Calculated properties

Y:ZrO$_{2}$ (polar Pca2_1, 12.5% cation substitution, adjacent cation planes ⊥ a filled in sequence, compensating vacancies on 3.12% of O sites), mechanically free, Zr$_{28}$Y$_{4}$O$_{62}$ cell, monodomain, long axis as 1, polarization as 3, sign of P taken from the fluorite reference by r²SCAN+rVV10 (remark: not checked against measurements; the polar phase is strongly distorted) → e$_{33}$ -0.73 C/m², e$_{31}$ -0.06 C/m², e$_{32}$ -0.95 C/m², e$_{15}$ 0.16 C/m², e$_{24}$ 1.28 C/m²
lanthanum-doped HfO$_{2}$ in the polar Pca2_1 phase, La on 18.8% of cation sites with compensating V_O on 4.69% of O sites, at zero stress, single quasirandom Hf$_{26}$La$_{6}$O$_{61}$ supercell without domain walls, tensor axes: 1 long axis, 3 along P (P = 0 in fluorite) by r²SCAN+rVV10 (remark: not checked against measurements; the polar phase is strongly distorted) → e$_{33}$ -0.89 C/m², e$_{31}$ -0.96 C/m², e$_{32}$ -0.68 C/m², e$_{15}$ 0.11 C/m², e$_{24}$ 0.41 C/m²
AlN (wurtzite), Li content 8.33% and Hf content 16.7% of cation sites, zero stress, single Al$_{36}$Hf$_{8}$Li$_{4}$N$_{48}$ SQS, monodomain state by HSE06 (remark: not checked against measurements) → e$_{33}$ 2.42 C/m², e$_{31}$ -0.61 C/m², e$_{15}$ -0.37 C/m², clamped-film piezoelectric coefficient e$_{31}$,f -1.88 C/m²
noncentrosymmetric orthorhombic Pca2₁ polymorph of ZrO$_{2}$, (011) film, equibiaxial strain +2%, single domain, long axis labelled 1, polarization axis labelled 3 with its sense taken from the fluorite parent by PBEsol (remark: not checked against measurements) → e$_{33}$ -1.75 C/m², e$_{31}$ -2.73 C/m², e$_{32}$ -2.21 C/m², e$_{15}$ -0.52 C/m², e$_{24}$ 0.71 C/m²
strontium-doped HfO$_{2}$ in the polar Pca2_1 phase, Sr on 6.25% of cation sites with compensating V_O on 3.12% of O sites, (001) film, +2% biaxial strain, Hf$_{30}$Sr$_{2}$O$_{62}$ SQS cell, single domain, axis 1 = long axis, axis 3 ∥ P (fluorite reference) by PBEsol (remark: not checked against measurements) → e$_{33}$ -1.93 C/m², e$_{31}$ -2.72 C/m², e$_{32}$ -2.02 C/m², e$_{15}$ -0.72 C/m², e$_{24}$ 0.28 C/m²
lanthanum-doped Hf$_{0.5}$Zr$_{0.5}$O$_{2}$ in the polar Pca2_1 phase, La on 6.25% of cation sites with compensating V_O on 1.56% of O sites, (111) film, 0% biaxial strain, Hf$_{15}$Zr$_{15}$La$_{2}$O$_{63}$ SQS cell, single domain, axis 1 = long axis, axis 3 ∥ P (fluorite reference) by LDA (remark: not checked against measurements) → e$_{33}$ -1.60 C/m², e$_{31}$ -1.15 C/m², e$_{32}$ -1.55 C/m², e$_{15}$ -0.17 C/m², e$_{24}$ 0.70 C/m²
wz-Al$_{0.75}$Sc$_{0.25}$N with a cation-site Ga concentration of 16.7%, (0001) monodomain film, in-plane biaxial strain +3%, a single quasi-random Al$_{28}$Sc$_{12}$Ga$_{8}$N$_{48}$ configuration by LDA (remark: not checked against measurements) → e$_{33}$ 3.23 C/m², e$_{31}$ -0.64 C/m², e$_{15}$ -0.13 C/m², clamped-film piezoelectric coefficient e$_{31}$,f -2.96 C/m²
wz-AlN with a cation-site Lu concentration of 8.33%, (0001) monodomain film, in-plane biaxial strain 0%, a single quasi-random Al$_{44}$Lu$_{4}$N$_{48}$ configuration by r2SCAN (remark: not checked against measurements) → e$_{33}$ 1.65 C/m², e$_{31}$ -0.63 C/m², e$_{15}$ -0.29 C/m², clamped-film piezoelectric coefficient e$_{31}$,f -1.20 C/m²
antimony-doped ZrO$_{2}$ in the polar Pca2_1 phase, Sb on 6.25% of cation sites with compensating V_O on 1.56% of O sites, at zero stress, single quasirandom Zr$_{30}$Sb$_{2}$O$_{63}$ supercell without domain walls, tensor axes: 1 long axis, 3 along P (P = 0 in fluorite) by LDA (remark: not checked against measurements) → e$_{33}$ -1.56 C/m², e$_{31}$ -1.18 C/m², e$_{32}$ -1.61 C/m², e$_{15}$ -0.20 C/m², e$_{24}$ 0.73 C/m²
wurtzite GaN alloyed with Zn at 8.33% of the metal sites and O at 8.33% of the non-metal sites, zero stress, single Ga$_{44}$Zn$_{4}$N$_{44}$O$_{4}$ SQS, monodomain state by HSE06 (remark: not checked against measurements) → e$_{33}$ 0.79 C/m², e$_{31}$ -0.41 C/m², e$_{15}$ -0.29 C/m², clamped-film piezoelectric coefficient e$_{31}$,f -0.61 C/m²
GaN (wurtzite), Zn content 16.7% and Hf content 16.7% of cation sites, zero stress, single Ga$_{32}$Zn$_{8}$Hf$_{8}$N$_{48}$ SQS, monodomain state by LDA (remark: not checked against measurements) → e$_{33}$ 1.73 C/m², e$_{31}$ -0.54 C/m², e$_{15}$ -0.29 C/m², clamped-film piezoelectric coefficient e$_{31}$,f -1.31 C/m²
polar orthorhombic (Pca21) ZrO$_{2}$ with Ca on 3.12% of the cation sites and Mo on 3.12% of the cation sites, at zero stress, single quasirandom Zr$_{30}$CaMoO$_{64}$ supercell without domain walls, tensor axes: 1 long axis, 3 along P (P = 0 in fluorite) by LDA (remark: not checked against measurements) → e$_{33}$ -1.84 C/m², e$_{31}$ -1.53 C/m², e$_{32}$ -1.78 C/m², e$_{15}$ -0.20 C/m², e$_{24}$ 0.81 C/m²
polar orthorhombic (Pca21) Hf$_{0.5}$Zr$_{0.5}$O$_{2}$ with Ge on 6.25% of the cation sites and Ti on 6.25% of the cation sites, at zero stress, single quasirandom Hf$_{14}$Zr$_{14}$Ge$_{2}$Ti$_{2}$O$_{64}$ supercell without domain walls, tensor axes: 1 long axis, 3 along P (P = 0 in fluorite) by r2SCAN (remark: not checked against measurements; functionals disagree widely) → e$_{33}$ -3.45 C/m²
Al–Sc co-doped polar o-phase Hf$_{0.5}$Zr$_{0.5}$O$_{2}$ (Pca2_1) with Al on 6.25% and Sc on 6.25% of cation sites, compensated by vacancies on 3.12% of O sites, at zero stress, single quasirandom Hf$_{14}$Zr$_{14}$Al$_{2}$Sc$_{2}$O$_{62}$ supercell without domain walls, tensor axes: 1 long axis, 3 along P (P = 0 in fluorite) by LDA (remark: not checked against measurements; a more distorted form of the stress-free polar phase is lower) → e$_{33}$ -1.80 C/m², e$_{31}$ -0.91 C/m², e$_{32}$ -1.70 C/m², e$_{15}$ -0.08 C/m², e$_{24}$ 0.97 C/m²
wz-BeO with a cation-site Mg concentration of 41.7%, zero stress, single Be$_{28}$Mg$_{20}$O$_{48}$ SQS, monodomain state by PBEsol (remark: not checked against measurements) → e$_{33}$ 1.97 C/m², e$_{31}$ -0.50 C/m², e$_{15}$ -0.22 C/m², clamped-film piezoelectric coefficient e$_{31}$,f -1.55 C/m²
HfO$_{2}$ (Pca2₁) doped with Ti at 12.5% of the cation sublattice, (001) film, -2% biaxial strain, Hf$_{28}$Ti$_{4}$O$_{64}$ SQS cell, single domain, axis 1 = long axis, axis 3 ∥ P (fluorite reference) by PBEsol (remark: not checked against measurements) → e$_{33}$ -0.64 C/m², e$_{31}$ -1.22 C/m², e$_{32}$ -1.64 C/m², e$_{15}$ -0.13 C/m², e$_{24}$ 0.95 C/m²
noncentrosymmetric orthorhombic Pca2₁ polymorph of Hf$_{0.5}$Zr$_{0.5}$O$_{2}$, (111) film, +1% biaxial strain, Hf$_{16}$Zr$_{16}$O$_{64}$ SQS cell, single domain, axis 1 = long axis, axis 3 ∥ P (fluorite reference) by r²SCAN+rVV10 (remark: not checked against measurements) → e$_{33}$ -1.44 C/m², e$_{31}$ -1.94 C/m², e$_{32}$ -1.70 C/m², e$_{15}$ -0.31 C/m², e$_{24}$ 0.68 C/m²
wz-GaN with a cation-site La concentration of 8.33%, (0001) monodomain film, in-plane biaxial strain -2%, a single quasi-random Ga$_{44}$La$_{4}$N$_{48}$ configuration by PBEsol (remark: not checked against measurements) → e$_{33}$ 0.66 C/m², e$_{31}$ -0.66 C/m², e$_{15}$ -0.49 C/m², clamped-film piezoelectric coefficient e$_{31}$,f -0.87 C/m²
w-AlN, (0001) film with ε$_{xx}$ = ε$_{yy}$ = 0% in the film plane, single domain by LDA (remark: not checked against measurements) → e$_{33}$ 1.65 C/m², e$_{31}$ -0.67 C/m², e$_{15}$ -0.36 C/m², clamped-film piezoelectric coefficient e$_{31}$,f -1.17 C/m²
gadolinium-doped HfO$_{2}$ in the polar Pca2_1 phase, Gd on 6.25% of cation sites with compensating V_O on 1.56% of O sites, (001) film, +1% biaxial strain, Hf$_{30}$Gd$_{2}$O$_{63}$ SQS cell, single domain, axis 1 = long axis, axis 3 ∥ P (fluorite reference) by r2SCAN (remark: not checked against measurements) → e$_{33}$ -1.62 C/m², e$_{31}$ -2.38 C/m², e$_{32}$ -1.60 C/m², e$_{15}$ -0.46 C/m², e$_{24}$ 0.48 C/m²
zinc-doped Hf$_{0.5}$Zr$_{0.5}$O$_{2}$ in the polar Pca2_1 phase, Zn on 3.12% of cation sites with compensating V_O on 1.56% of O sites, (001) film, +2% biaxial strain, Zr$_{16}$Hf$_{15}$ZnO$_{63}$ SQS cell, single domain, axis 1 = long axis, axis 3 ∥ P (fluorite reference) by r²SCAN+rVV10 (remark: not checked against measurements) → e$_{33}$ -1.95 C/m², e$_{31}$ -2.78 C/m², e$_{32}$ -1.92 C/m², e$_{15}$ -0.49 C/m², e$_{24}$ 0.49 C/m²
wurtzite AlN with Y on 16.7% of the cation sites, with the dopants filling adjacent basal planes in turn, stress-free, Al40Y8N48 cell, single domain by r2SCAN (remark: not checked against measurements) → e$_{33}$ 1.27 C/m², e$_{31}$ -0.43 C/m², e$_{15}$ -0.61 C/m², clamped-film piezoelectric coefficient e$_{31}$,f -0.89 C/m²
yttrium-doped Hf$_{0.5}$Zr$_{0.5}$O$_{2}$ in the polar Pca2_1 phase, Y on 6.25% of cation sites with compensating V_O on 1.56% of O sites, (111) film, 0% biaxial strain, Hf$_{15}$Zr$_{15}$Y$_{2}$O$_{63}$ SQS cell, single domain, axis 1 = long axis, axis 3 ∥ P (fluorite reference) by r²SCAN+rVV10 (remark: not checked against measurements) → e$_{33}$ -1.35 C/m², e$_{31}$ -1.26 C/m², e$_{32}$ -1.54 C/m², e$_{15}$ -0.17 C/m², e$_{24}$ 0.66 C/m²
La–Si co-doped polar o-phase ZrO$_{2}$ (Pca2_1) with La on 12.5% and Si on 6.25% of cation sites, compensated by vacancies on 3.12% of O sites, at zero stress, single quasirandom Zr$_{26}$La$_{4}$Si$_{2}$O$_{62}$ supercell without domain walls, tensor axes: 1 long axis, 3 along P (P = 0 in fluorite) by LDA (remark: not checked against measurements; the polar phase is strongly distorted; functionals disagree widely) → e$_{33}$ -2.47 C/m²
samarium-doped ZrO$_{2}$ in the polar Pca2_1 phase, Sm on 18.8% of cation sites with compensating V_O on 4.69% of O sites, at zero stress, single quasirandom Zr$_{26}$Sm$_{6}$O$_{61}$ supercell without domain walls, tensor axes: 1 long axis, 3 along P (P = 0 in fluorite) by HSE06 (remark: not checked against measurements; the polar phase is strongly distorted) → e$_{33}$ -0.19 C/m², e$_{31}$ -0.80 C/m², e$_{32}$ -0.76 C/m², e$_{15}$ 0.09 C/m², e$_{24}$ 0.52 C/m²
aluminum-doped Hf$_{0.5}$Zr$_{0.5}$O$_{2}$ in the polar Pca2_1 phase, Al on 6.25% of cation sites with compensating V_O on 1.56% of O sites, (111) film, +1% biaxial strain, Hf$_{15}$Zr$_{15}$Al$_{2}$O$_{63}$ SQS cell, single domain, axis 1 = long axis, axis 3 ∥ P (fluorite reference) by r2SCAN (remark: not checked against measurements) → e$_{33}$ -1.25 C/m², e$_{31}$ -2.51 C/m², e$_{32}$ -1.82 C/m², e$_{15}$ -0.47 C/m², e$_{24}$ 0.91 C/m²
cadmium-doped HfO$_{2}$ in the polar Pca2_1 phase, Cd on 9.38% of cation sites with compensating V_O on 4.69% of O sites, at zero stress, single quasirandom Hf$_{29}$Cd$_{3}$O$_{61}$ supercell without domain walls, tensor axes: 1 long axis, 3 along P (P = 0 in fluorite) by r²SCAN+rVV10 (remark: not checked against measurements) → e$_{33}$ -1.14 C/m², e$_{31}$ -0.02 C/m², e$_{32}$ -1.51 C/m², e$_{15}$ 0.52 C/m², e$_{24}$ 0.70 C/m²
GaN (wurtzite), Mg content 12.5% and Hf content 12.5% of cation sites, zero stress, single Ga$_{36}$Mg$_{6}$Hf$_{6}$N$_{48}$ SQS, monodomain state by LDA (remark: not checked against measurements) → e$_{33}$ 1.60 C/m², e$_{31}$ -0.57 C/m², e$_{15}$ -0.29 C/m², clamped-film piezoelectric coefficient e$_{31}$,f -1.25 C/m²
GaN (wurtzite), Ca content 16.7% and Si content 16.7% of cation sites, zero stress, single Ga$_{32}$Ca$_{8}$Si$_{8}$N$_{48}$ SQS, monodomain state by PBEsol (remark: not checked against measurements; functionals disagree widely) → e$_{33}$ 0.76 C/m²
AlN (wurtzite), Be content 12.5% and Zr content 12.5% of cation sites, zero stress, single Al$_{36}$Be$_{6}$Zr$_{6}$N$_{48}$ SQS, monodomain state by r²SCAN+rVV10 (remark: not checked against measurements; linear only in small strains; functionals disagree widely) → e$_{33}$ 0.77 C/m²
wz-GaN with a cation-site Sc concentration of 29.2%, zero stress, single Ga$_{34}$Sc$_{14}$N$_{48}$ SQS, monodomain state by HSE06 (remark: not checked against measurements) → e$_{33}$ 1.51 C/m², e$_{31}$ -0.50 C/m², e$_{15}$ -0.25 C/m², clamped-film piezoelectric coefficient e$_{31}$,f -1.19 C/m²
AlN (wurtzite), Mg content 8.33% and Ti content 8.33% of cation sites, (0001) monodomain film, in-plane biaxial strain +1%, a single quasi-random Al$_{40}$Mg$_{4}$Ti$_{4}$N$_{48}$ configuration by r2SCAN (remark: not checked against measurements) → e$_{33}$ 2.02 C/m², e$_{31}$ -0.52 C/m², e$_{15}$ -0.18 C/m², clamped-film piezoelectric coefficient e$_{31}$,f -1.31 C/m²